Computed values

At the HSE06 ΔSCF on r2SCAN geometries level, a Zn atom (neighbours O at 1.87, 1.89 and 1.97 Å; nearest metal Ga at 2.95 Å; 2.3 Å from the defect) at an O vacancy (charge +2; the missing O was bonded to 1 In, 1 Ga and 1 Zn; nearest metals Zn at 2.3 Å, Zn at 2.8 Å, Ga at 3.0 Å, Ga at 3.0 Å and In at 3.2 Å) in melt-quenched amorphous InGaZnO₄ (quench rate 3 K/ps) (remark: not checked against measurements; a learned potential made the glass; without the cell's charged background, about 0.2 eV higher per unit of positive charge) shows a Zn 2p core-level shift (CLS) from the mean Zn binding energy in the pristine film of 1.26 eV.